Q: What does harmonic transition-state theory on rev-vdW-DF2 give for detachment of the C(CHCH₃)CHCHCHCHCH ring from Mo(cyclo[C(CHCH₃)CHCHCHCHCH])* on Mo(110), with both the ring and Mo remaining adsorbed (remark: this method missed its lab check on barriers; an adsorbate's ring lies on the surface, and has nearly left its metal; close to its periodic image, so may depend on the cell's size)?
A: The log10(k_f/s⁻¹) at 200 °C is 7.0, the log10(k_f/s⁻¹) at 300 °C is 8.1 and the log10(k_f/s⁻¹) at 400 °C is 8.9.

Q: What does r2SCAN+rVV10 give for the etch step SF6(g) → F (on 1 Ti) + SF5 (on 1 O) (SF6 breaking its S-F bond) on clean (110) facet of rutile-structured TiO₂ (1.15 nm² cell) (remark: not checked against measurements; its electronic state is in doubt; sensitive to the slab's thickness; the saddle may be that of another motion)?
A: The E_a from the adsorbed state is 2.05 eV, the energy of the TS referenced to the separated reactants is 1.56 eV, the activation energy of the reverse reaction is 3.20 eV and the maximum energy climb along the reaction path, from any state to a later one is 2.05 eV.

Task: estimate the DFT-LDA result for cubic rocksalt (B1) AlN with gallium and lanthanum substituting 12.5% and 12.5% of the cations, respectively (stress-free, one quasi-random Al36Ga6La6N48 cell) (remark: not checked against measurements).
Answer: lattice constant a 4.284 Å

Q: What does HSE06 ΔSCF on r2SCAN+rVV10 geometries give for a Cl atom (in Cl2H2O2W; bonded to W; accepting an H bond from O) of the adsorbed product of the step O-WCl3(OH)* + H2O → O-WCl2(OH)2* + HCl (earlier: WCl5 binds at O-H and loses Cl as HCl, then H2O replaces the grafted group's Cl with OH, releasing HCl) on SiO₂(101) (α-cristobalite, single SiOH: 4.9 nm⁻²) (coverage 0.61 per nm²) (remark: not checked against measurements; the product may have lower forms)?
A: The Cl 2p3/2 binding energy minus that of Cl bonded to H in gaseous HCl is -3.12 eV.

Q: What does r2SCAN+rVV10 give for the removal of one surface atom as NbI3(g) on initially bare Nb(110), after adsorbing 3.3 I per nm² (0.92 nm² cell) (remark: not checked against measurements; an upper bound)?
A: The ΔE_removal at the most favorable site found, with any ligands drawn from the surface is 10.31 eV.

Q: What does DD-RSH-CAM give for an arsenic-for-indium substitution in ordered In₀.₅Al₀.₅P [P4̄m2, tetragonal] (remark: a charge may not be stable)?
A: The lowest stable defect charge state is -2 e.

Q: What does r²SCAN give for an O atom (bonded to 2 Ga and 1 Zn; 2.93 Å from the defect) at an O vacancy holding one H (charge +1; as H on metal; the missing O was bonded to 1 Ga and 3 Zn; nearest metals Zn at 1.7 Å, Zn at 2.0 Å, Ga at 2.1 Å, Zn at 2.9 Å and Ga at 3.4 Å) in amorphous Ga-Zn-O with Ga:Zn = 1:1 (remark: such values missed their lab check; a learned potential made the glass)?
A: The ¹⁷O NMR quadrupolar coupling parameter C_Q is 5.88 MHz and the quadrupolar asymmetry parameter η_Q is 0.21.

Q: What does r2SCAN+rVV10 give for an isolated Pt adatom at the B-type step (triangular microfacet) on Os(0001)?
A: The energy change for attachment to the step from the lower terrace, relative to the terrace site is -0.763 eV.

Task: estimate the r2SCAN+rVV10 result for the reaction B-O + HCl → B-Cl + H-O of one molecule with one B-O bond in borosilicate glass with four B to 15 Si (modelled as Si30B8O72) (lowest found in a search over such bonds) (remark: this method missed its lab check on reaction energies; the glass is a bond-switching model).
Answer: E(product) − E(empty glass) − E(free molecule) -0.41 eV

Task: estimate the B2GP-PLYP-D3(BJ)//ωB97X-D3(BJ) result for the gas-phase dissociative electron attachment e⁻ + Si(OMe)3(dmp) → Si(OMe)3⁻ + dmp (dmp: 3-dimethylaminopropyl) (remark: not checked against measurements).
Answer: 0 K thermochemical threshold energy 2.66 eV

Q: What does binary-encounter-Bethe (BEB) theory on G0W0 levels//ωB97X-D3(BJ) give for gaseous BH(NEtMe) (name: (ethylmethylamido)hydridoboron) (remark: this method missed its lab check)?
A: The peak total electron-impact ionisation cross-section is 13.6 Å².

Task: estimate the r2SCAN with half a core hole result for an O atom (neighbours Ga at 1.87 Å (which has 5 O), Ga at 1.92 Å (3 O), Zn at 1.93 Å (4 O); 3.07 Å from the defect) at an O vacancy (charge 0; the missing O was bonded to 3 Ga; nearest metals Ga at 1.6 Å, Ga at 1.7 Å, Ga at 2.4 Å, Ga at 2.8 Å and Zn at 3.1 Å) in amorphous Ga-Zn-O with Ga:Zn = 2:1 (1 eV broadening, energy scale calibrated to ZnO's measured peak) (remark: such values missed their lab check; a learned potential made the glass; includes a lasting rearrangement of the glass).
Answer: oxygen K-edge XAS onset (0.25 Mb cross-section threshold) 531.91 eV, centroid energy of the O K-edge absorption spectrum between 528 and 548 eV 539.11 eV, O K-edge XAS peak position (1st of 2 peaks) 537.8 eV and O K-edge absorption peak energy (2nd of 2 peaks) 540.6 eV